Calculated properties

Compound; System; Method; Remark; Result
V_O + F near the interface of m-HfO₂(001) on amorphous SiO₂; 0.5 Å into the monoclinic HfO2 from interface 2; hybrid DFT (HSE06); "one site in one model; includes a wider rearrangement of the stack; not checked against measurements"; "binding energy (positive if bound) relative to a free F atom (charge +1 before and after) 6.31 eV; binding energy (positive if bound) relative to a free F atom (charge -1 before and after) 6.95 eV; binding energy (positive if bound) relative to a free F atom (charge -2 before and after) 7.34 eV; binding energy (positive if bound) relative to a free F atom (Fermi level at the VBM of monoclinic HfO2) 3.11 eV; binding energy (positive if bound) relative to a free F atom (Fermi level at mid-gap of monoclinic HfO2) 5.95 eV; binding energy (positive if bound) relative to a free F atom (Fermi level at the CBM of monoclinic HfO2) 7.28 eV"
an O vacancy with added F near the interface of Al2O3 on As-terminated In0.5Ga0.5As(001); 5.2 Å into the amorphous Al2O3 from interface 1, the upper As-terminated (001) face of In0.5Ga0.5As against Al2O3; hybrid DFT (HSE06); "one site in one model; a lower structure may be missing; not checked against measurements"; "binding energy (positive if bound) relative to a free F atom (Fermi level at the VBM of In0.5Ga0.5As) 5.74 eV; binding energy (positive if bound) relative to a free F atom (Fermi level at mid-gap of In0.5Ga0.5As) 6.00 eV; binding energy (positive if bound) relative to a free F atom (Fermi level at the CBM of In0.5Ga0.5As) 6.26 eV"
V_O + F near the HfSiO₄/Si(001) interface; 0.4 Å into the amorphous HfSiO4 from interface 1, the upper (001) face of Si against HfSiO4; HISS; "one site in one model; a lower structure may be missing; not checked against measurements"; binding energy (positive if bound) relative to a free F atom (Fermi level at the VBM of Si) 6.00 eV
SiO₂ on Si₀.₅Ge₀.₅(001) with the in-plane lattice parameter of the Si₀.₅Ge₀.₅ fixed to that of Si; Si dangling bond (backed by two Si and one Ge, a centre of the Pb family) with added F near the interface, 0.9 Å into the Si0.5Ge0.5 from interface 1; DFT (r2SCAN); "one site in one model; the site was built around H, so may be tight; a lower structure may be missing; the passivant doesn't stay bonded at the defect; the defect moves or rebonds away from this site; its rebonding leaves an atom further out short of a bond; not checked against measurements"; binding energy (positive if bound) relative to a free F atom (charge -1 before and after) 3.93 eV
a regular As-As bond with added F near the interface of Al2O3 on As-terminated GaAs(001); 1.0 Å into the GaAs from interface 1, the upper As-terminated (001) face of GaAs against Al2O3; hybrid DFT (HSE06); "one site in one model; the passivant doesn't stay bonded at the defect; the defect moves or rebonds away from this site; includes a wider rearrangement of the stack; not checked against measurements"; "binding energy (positive if bound) relative to a free F atom (charge -1 before and after) 6.08 eV; binding energy (positive if bound) relative to a free F atom (Fermi level at the VBM of GaAs) 4.55 eV; binding energy (positive if bound) relative to a free F atom (Fermi level at mid-gap of GaAs) 5.17 eV; binding energy (positive if bound) relative to a free F atom (Fermi level at the CBM of GaAs) 5.80 eV"
nitrogen dangling bond with three Ga neighbours plus an added F atom, near the interface of an Al₂SiO₅ on GaN(0001) stack; 1.2 Å into the GaN from interface 2, the N face, (000-1), of GaN against Al2SiO5; hybrid DFT (HSE06); "one site in one model; the site was built around H, so may be tight; a lower structure may be missing; the passivant doesn't stay bonded at the defect; the defect moves or rebonds away from this site; its depth differs with its charge; not checked against measurements"; "binding energy (positive if bound) relative to a free F atom (charge -1 before and after) 3.69 eV; binding energy (positive if bound) relative to a free F atom (Fermi level at mid-gap of GaN) 3.69 eV; binding energy (positive if bound) relative to a free F atom (Fermi level at the CBM of GaN) 5.03 eV"
•N≡Ga3 dangling bond with an added F, near the interface of SiO₂ on polar-face GaN; 1.0 Å into the GaN from interface 2, the N face, (000-1), of GaN against SiO2; DFT (r2SCAN); "one site in one model; the site was built around H, so may be tight; a lower structure may be missing; the passivant doesn't stay bonded at the defect; the defect moves or rebonds away from this site; not checked against measurements"; "binding energy (positive if bound) relative to a free F atom (charge -1 before and after) 2.19 eV; binding energy (positive if bound) relative to a free F atom (Fermi level at mid-gap of GaN) 2.19 eV; binding energy (positive if bound) relative to a free F atom (Fermi level at the CBM of GaN) 2.83 eV"
nitrogen substituting for oxygen together with added fluorine near the amorphous Al₂O₃/amorphous InGaZnO₄ interface; 0.2 Å into the amorphous InGaZnO4 from interface 1; hybrid DFT (HSE06); "one site in one model; includes a wider rearrangement of the stack; its depth differs with its charge; an unsure charge correction; not checked against measurements"; binding energy (positive if bound) relative to a free F atom (charge +5 before and after) 2.40 eV
oxygen vacancy with incorporated fluorine near the interface between amorphous SiO₂ and the amorphous InGaZnO₄ beneath it; 0.1 Å into the amorphous SiO2 from interface 2; DFT (r2SCAN); "one site in one model; a nearby site is lower; a lower state of another sort isn't counted; not checked against measurements"; "binding energy (positive if bound) relative to a free F atom (Fermi level at the VBM of amorphous InGaZnO4) 5.44 eV; binding energy (positive if bound) relative to a free F atom (Fermi level at mid-gap of amorphous InGaZnO4) 6.20 eV"
an N dangling bond (backed by three Ga) with added F near the interface of HfO2 on GaN(0001); 1.2 Å into the GaN from interface 2, the N face, (000-1), of GaN against HfO2; DFT (r2SCAN); "one site in one model; the site was built around H, so may be tight; a lower structure may be missing; the passivant doesn't stay bonded at the defect; the defect moves or rebonds away from this site; not checked against measurements"; "binding energy (positive if bound) relative to a free F atom (charge -1 before and after) 2.95 eV; binding energy (positive if bound) relative to a free F atom (Fermi level at the VBM of GaN) 2.75 eV"
S vacancy with added F near the interface of amorphous SiO₂ on monolayer MoS₂; 1.5 Å into the monolayer MoS2 from interface 1; HISS; "one site in one model; a nearby site is lower; a lower state of another sort isn't counted; includes a wider rearrangement of the stack; not checked against measurements"; binding energy (positive if bound) relative to a free F atom (Fermi level at the CBM of monolayer MoS2) 3.52 eV